First-principles data

| compound | symmetry | case | functional | remark | result |
|---|---|---|---|---|---|
| a parallel bilayer of GaSe-type InS midway between AbbA BccB and AbbA CaaC stacking | - | sites lettered from the bottom, anions in capitals | HSE06-D3(BJ) on r²SCAN+rVV10 geometries | not checked against measurements; sensitive to the layer spacing, which this method didn't relax | relative energy with respect to AbbA BccB stacking 28.29 meV per unit cell |
| gaseous LaEt3 | - | name: triethyllanthanum | binary-encounter-Bethe (BEB) theory on G0W0 levels//ωB97X-D3(BJ) | not checked against measurements | ⟨σ_ion v⟩ for Maxwellian electrons at kT_e = 2 eV 2.1e-15 m³/s; ⟨σ_ion v⟩ for Maxwellian electrons at kT_e = 3 eV 1.1e-14 m³/s; ⟨σ_ion v⟩ for Maxwellian electrons at kT_e = 5 eV 5.2e-14 m³/s; ⟨σ_ion v⟩ for Maxwellian electrons at kT_e = 10 eV 2.2e-13 m³/s |
| the reaction W(C6H6)2(g) + 6 HCHO(g) → W(s) + 6 C2H2(g) + 6 CO(g) + 6 H2(g) | - | - | r²SCAN+rVV10//rev-vdW-DF2 | this method missed its lab check, putting depositions too far uphill | ΔE_elec of reaction 15.10 eV; Gibbs free energy of reaction at 200 °C and 1 bar partial pressure of each gas 5.74 eV; Gibbs free energy of reaction at 300 °C and 1 bar partial pressure of each gas 4.11 eV; Gibbs free energy of reaction at 400 °C and 1 bar partial pressure of each gas 2.46 eV |
| TaSi2 | P6_222 | La_Si, rich limits set by the pure elements or spontaneous vacancies, ignoring other compounds | PBEsol on r²SCAN geometries | not checked against measurements | solution energy of La under Ta-rich conditions, relative to bulk La 4.16 eV; solution energy of La under Si-rich conditions, relative to bulk La 5.03 eV |
| C-type Y2O3 | - | (Si_Y + N_O) complex, charge 0, C1 symmetry, local vibrational mode: the 3rd highest of 4 | r2SCAN | - | proportion of the vibrational mode's kinetic energy carried by an O neighbour 1.72 Å away from the Si of the defect (greater share of 2 such neighbours) 0.33; KE(defect Si)/KE(mode) 0.31; fractional contribution to the mode's kinetic energy from the smaller contributor of 2 oxygen atoms 1.72 Å from the defect's silicon 0.10; modal KE fraction (O neighbour, 1.73 Å from defect Si) 0.04; KE(defect N)/KE(mode) 0.02; mode KE fraction on one nearby O 0.02 |
| amorphous 2:1:3 indium-gallium-zinc oxide | - | O atom (bonded to 1 In and 3 Zn at 1.94 to 2.21 Å), defect-free, quenched sample 7 | r²SCAN with semicore states | such values missed their lab check; a learned potential made the glass | C_Q(¹⁷O) -2.04 MHz |
| GeSe2 with an amorphous structure | - | one H2O molecule | transition-state theory on PBE0-D3(BJ) on r²SCAN+rVV10 geometries | not checked against measurements; a learned potential made the glass; may hold only below about 10^3 Pa; uncertain by an order of magnitude or more; a real film may be far more permeable; in some cells a lower path may be missing, or the top is approximate, as no saddle converged, or one of the path's saddles is unconfirmed, so the barrier may be too low | base-10 logarithm of the dilute-gas permeability P in mol/(m s Pa) at 25 °C, median across 5 cells -15.6 |
| Re-doped HfS2 (P3̅m1), 4.17% Re_Hf, 6.2×10²⁰ cm⁻³ | - | bulk layered crystal, periodic array of neutral dopants, at the undoped r2SCAN+rVV10 lattice, no spin-orbit coupling | r²SCAN on r²SCAN+rVV10 geometries | not checked against measurements; one dopant per cell can't show mixed charge states | host-band free-carrier density normalised to the dopant density 0.00 |
| initially bare Mo(110), then modified (added H: 7.2 per nm²) | - | recoil ejection of H from the surface, kick along the outward normal to the H atom, which has 3 H-Mo bonds to the surface and is outermost, 0.84 nm² cell at 0 K | r²SCAN molecular dynamics | this method missed its lab check on differences between elements' cohesive energies; from the kinematics of one elastic head-on hit from behind, so not a sputtering threshold | lowest helium-ion bombardment energy capable of producing the threshold recoil 5.03 eV; lowest neon-ion bombardment energy capable of producing the threshold recoil 17.8 eV; lowest argon-ion bombardment energy capable of producing the threshold recoil 33.7 eV; lowest krypton-ion bombardment energy capable of producing the threshold recoil 68.8 eV; lowest xenon-ion bombardment energy capable of producing the threshold recoil 107 eV; electron beam energy at the knock-on threshold 1.48 keV |
| Cu3Al | Pmmn | free-standing 0.98 nm diameter [001] nanowire, with the a axis shorter than b, 28 atoms per repeat, as Al7Cu21 | RPBE on rescaled r²SCAN geometries | - | DOS at EF 0.310 states/(eV atom) |
| HfZrO4 | Pc | Ga on Hf's site next to Y on Hf's site, polar orthorhombic phase, Hf and Zr in alternate (001) planes, charge -1, spin 1/2, about C1 symmetry, nucleus: O with 2 Hf at 2.05 to 2.14 Å and 1 Zr at 2.16 Å, 4.98 Å from the atom with the most spin | HSE06 | a lower, rearranged state exists | smallest-magnitude principal value of the ¹⁷O hyperfine tensor 0.05 MHz; intermediate-magnitude principal value of the ¹⁷O hyperfine tensor -0.06 MHz; ¹⁷O A-tensor eigenvalue of largest magnitude -9.79 MHz; core contribution to the ¹⁷O Fermi contact term 2.71 MHz |
| CH3CH2I* → CH3CHI* + H* on Ru(0001) already carrying 9.8 × 10¹⁴ CO/cm² | - | 1.02 nm² cell | optB88-vdW//rev-vdW-DF2 | the same calculation in rev-vdW-DF2 missed its lab check on clean surfaces' barriers; further bonds break past the saddle | activation energy (Ea) relative to the adsorbed reactant state 1.32 eV |
| rock-salt MgO | - | (V_O + Al_Mg) complex, charge +1, atom: Al with 5 O at 1.94 to 1.98 Å, part of the defect | HSE06 ΔSCF on r²SCAN geometries | such values missed their lab check, which had only other elements | Al 2p core-level shift with respect to Al_Mg in the +1 charge state -0.59 eV |
| metal-ferroelectric-metal stack of (001)-oriented Pca2_1 Hf0.5Zr0.5O2 and Si-terminated CoSi2(001) at zero bias | - | 8 cation planes thick, ordered alloy, fluorite-type CoSi2 strained to fit the film, abrupt single-domain model, polarization counted from cubic fluorite, with 1/2 O added and 1/2 H added for each outermost cation at its top interface | LDA on r²SCAN+rVV10 geometries | not checked against measurements; the electrode is strained by up to 5.1%; an electrode reconstructed; electrons in the film probably pin an interface's barrier; such voltages were far off in lab checks, mostly with the wrong sign | built-in potential at zero displacement field (top minus bottom electron barrier) -0.04 V |
| fluorinated (-111)-oriented slab of monoclinic HfO2 with 18.3 × 10¹⁴ fluorine atoms per cm² | - | ligand transfer F* + PCl3 → Cl* + PFCl2, which hands Cl to a top Hf atom (originally bonded to 5 F and 3 O), 1.31 nm² cell | ωB97M-V//r²SCAN+rVV10 | not checked against measurements; the starting site has a lower form; the surface is metastable, as it has a lower form | E_ads before reaction (negative = bound) -0.58 eV; energy change from the separated reactants to the products as adsorbed, desorption not included -0.02 eV; reaction energy from the separated reactants to the separated products, in the surface's lowest form found 0.03 eV |
| Si substituting for Cu at the Σ5 (310)[001] symmetric tilt grain boundary in θ-CuAl2 | - | 1.1 solute atoms per nm² | RPBE | not checked against measurements; may include another fault beside the boundary; the solute's site lies off the boundary plane | lowest segregation energy relative to the same kind of site in bulk CuAl2 (negative if bound) 0.01 eV |
| a-InZnO (In:Zn = 1:5) | - | Zn atom (bonded to 4 O; 2.32 Å from the defect) at an O vacancy holding two H (charge +2; as one H on metal and a hydroxyl; the missing O was bonded to 4 Zn; nearest metals Zn at 1.7 Å, Zn at 2.0 Å, Zn at 2.2 Å, Zn at 2.6 Å and In at 3.1 Å) | LAK on r²SCAN geometries | such values missed their lab check; a learned potential made the glass; includes a lasting rearrangement of the glass | zinc-67 quadrupolar coupling C_Q -14.6 MHz |
| HfO2/SiO2 dielectric stack on the (001) surface of Si0.75Ge0.25 constrained in plane to the Si lattice constant | - | O atom (bonded to 2 Si at 1.65 to 1.66 Å with an angle of 142°; 2.1 Å from the defect's centre; 0.1 Å into the Si0.75Ge0.25 from the Si0.75Ge0.25/SiO2 interface at the channel's upper face) at a Si dangling bond (backed by one Ge, one O and one Si) with added F (charge 0; 0.2 Å into the Si0.75Ge0.25 from the Si0.75Ge0.25/SiO2 interface at the channel's upper face) in a stack | HSE06 ΔSCF | atoms' shifts narrowly missed their lab check; one small model of the interface; the alloy is an ordered stand-in; includes this model's interface dipole | O 1s core-electron binding energy (CEBE) minus its mean inside the amorphous SiO2 on the channel's top face without the defect -0.84 eV |
| V_O near the orthorhombic Hf0.5Zr0.5O2(100)/amorphous Al2O3 interface | - | 1.3 Å into the amorphous Al2O3 from interface 1, at a site bonded to 3 Al | TASK | one site in one model; includes a wider rearrangement of the stack; not converged with the cell's size; a lower structure may be missing; the same calculation in HSE06 missed its lab check | position of the +2/0 level above the valence-band top of orthorhombic Hf0.5Zr0.5O2 3.08 eV |
| amorphous SiO2 slab bearing 4.1 OH per square nanometer of surface | - | band of the rock of CH3 bonded to N (the 3rd highest in wavenumber of 3 such; 2 modes per cell) at the reacting site before the step O-H* + (O)2Hf(C5H5)(NMe2)* → (O)3Hf(C5H5)* + HNMe2 (earlier: HfCp(NMe2)3 binds at O-H and loses NMe2 as HNMe2, then the grafted group loses NMe2 as HNMe2 to another O-H), 1.5 nm² cell | PBEsol | such values missed their lab check in r2SCAN+rVV10; one small patch, and a learned potential made the glass | intensity-weighted band center in the harmonic approximation 1036 1/cm |
| CH3C(CH3)NCH adsorbed on the (010) surface of NiSi with mixed Ni/Si termination (lattice parameters b < a < c) | - | - | optB88-vdW//rev-vdW-DF2 | the same calculation in rev-vdW-DF2 missed its lab check | formation energy relative to CH4(g), NH3(g) and H2(g) 2.82 eV |
| amorphous 3:1:2 indium-gallium-zinc oxide | - | Zn atom (bonded to 6 O; 3.52 Å from the defect) at an O vacancy holding two H (charge 0; as two H on metals; the missing O was bonded to 1 In and 2 Zn; nearest metals Zn at 2.0 Å, In at 2.0 Å, Zn at 2.3 Å, In at 3.2 Å and Ga at 3.5 Å) | r2SCAN | not checked against measurements; a learned potential made the glass; with the core hole its sign may differ | Zn 1s BE shift (initial state only) vs. mean Zn BE of the defect-free film -0.23 eV; Zn 1s BE shift (initial state only, same atom, defective minus pristine) 0.10 eV |
| wurtzite ZnS doped with 41.7% Cd on the cation sites | - | stress-free, one quasi-random Zn28Cd20S48 cell | r²SCAN+rVV10 | - | effective coordination number of Zn 4.0; mean bond length of zinc atoms 2.343 angstrom; effective coordination number of Cd 4.0; mean bond length of cadmium atoms 2.515 angstrom; effective coordination number of S 3.9; mean bond length of sulfur atoms 2.399 angstrom |
| rutile SnO2 | - | Cr_Sn, net spin 1 μB at charge +1 and 2 μB at charge 0 | HISS | the spin is unsure; such values missed their lab check | emission FWHM at 0 K for electron capture in charge state +1 0.56 eV |
| pristine (110) facet of InP | - | reaction H2O(g) → OH* + H* (dissociative adsorption; OH goes to the In atom and H to the P atom) at two top atoms that face each other across a trough (bare In and bare P), 1.47 nm² cell | r²SCAN+rVV10 | its k-points omit Γ, so the gap may be too wide | ε_HOMO of the starting slab relative to the vacuum level -5.61 eV; slab LUMO energy relative to vacuum before the reaction step -3.66 eV |
| the gas-phase protolysis SiF4 + HBr → SiBrF3 + HF | - | - | transition-state theory with Eckart tunneling on CCSD(T)//ωB97X-D3(BJ) | the same calculation in ωB97M-V missed its lab check on rates; its basis overbinds saddles with such heavy atoms, so the barrier is probably too low | log10(k∞/cm³ molecule⁻¹ s⁻¹) at 100 °C -37.5; log10(k∞/cm³ molecule⁻¹ s⁻¹) at 200 °C -32.2; log10(k∞/cm³ molecule⁻¹ s⁻¹) at 300 °C -28.7; log10(k∞/cm³ molecule⁻¹ s⁻¹) at 400 °C -26.2 |
| reaction Rh(acac)(cod)* + O* → Rh(cod)* + CH3C(O)2CHC(CH3)O* on Rh(211) precovered with 7.9 O per nm² | - | 1.78 nm² cell, acac: acetylacetonate, cod: 1,5-cyclooctadiene | harmonic transition-state theory on r²SCAN+rVV10//rev-vdW-DF2 | the same calculation in rev-vdW-DF2 missed its lab check on clean surfaces' barriers; the surface itself rearranges; the layer rearranges into a higher form than its reference, and a lower one may exist; only an estimate, as no saddle converged; the slab's lower magnetic state isn't used; may be too fast, as any rise to the separated fragments isn't counted | log10 of the forward rate constant in s⁻¹ at 200 °C, per site at unit coverages 0.1; log10 of the forward rate constant in s⁻¹ at 300 °C, per site at unit coverages 2.4; log10 of the forward rate constant in s⁻¹ at 400 °C, per site at unit coverages 4.0 |
| a-InZnO (In:Zn = 5:1) | - | O atom (bonded to 3 In and 1 Zn; 2.49 Å from the defect) at an O vacancy holding two H (charge +2; as one H on metal and a hydroxyl; the missing O was bonded to 3 In; nearest metals In at 2.0 Å, In at 2.1 Å, In at 2.3 Å, Zn at 3.4 Å and In at 3.6 Å) | r2SCAN | not checked against measurements; a learned potential made the glass; without the cell's charged background, about 0.2 eV higher per unit of positive charge; with the core hole its sign may differ | O 1s BE shift (initial state only) vs. mean O BE of the defect-free film 0.88 eV; O 1s BE shift (initial state only, same atom, defective minus pristine) 0.60 eV |
| the reaction Si2Cl6* → 2 SiCl3* on Ni-terminated δ-Ni2Si(100) (axes b < a < c) precovered with 3.8 Cl per nm² | - | 1.05 nm² cell | optB88-vdW//rev-vdW-DF2 | the same calculation in rev-vdW-DF2 missed its lab check on clean surfaces' barriers; the layer rearranges into a higher form than its reference, and a lower one may exist; the barrier may be too high, as the path starts above the reactants' lowest state; the surface itself rearranges; only an estimate, as no saddle converged | activation energy (Ea) relative to the adsorbed reactant state 0.60 eV |
| adlayer of atomic I on Al-terminated D023-ZrAl3(110) | - | 1.47 nm² cell | r²SCAN+rVV10//rev-vdW-DF2 | not checked against measurements; the surface itself rearranges | integral formation energy per adsorbate at 6.1 nm⁻², referred to gaseous I2 -1.74 eV; integral formation energy per adsorbate at 6.8 nm⁻², referred to gaseous I2 -1.64 eV |
| CH3C(CH2)OH adsorbed on Al-terminated NiAl(100) | - | - | r²SCAN+rVV10//rev-vdW-DF2 | the same calculation in rev-vdW-DF2 missed its lab check on binding energies | harmonic free energy of adsorption at 10 Pa and 200 °C -1.17 eV; harmonic free energy of adsorption at 10 Pa and 300 °C -0.89 eV; harmonic free energy of adsorption at 10 Pa and 400 °C -0.61 eV |
| reaction Ta(N(CH3)2)4(NH3)* → Ta(HN(CH3)2)(N(CH3)2)3(NH2)* on N-terminated ε-TaN(10-11) | - | - | rev-vdW-DF2 | a reactant or product has no intact minimum; further bonds break past the saddle | stretched N-H bond length in the TS geometry (bond breaking) 1.26 angstrom; nitrogen-hydrogen distance in the activated complex (bond being formed) 1.35 angstrom; rigid-slab imaginary frequency at the first-order saddle point, given as a positive number 1245 1/cm; net adsorbate charge at the transition state from Bader analysis -0.06 e; ZPVE correction to the forward barrier height -0.15 eV |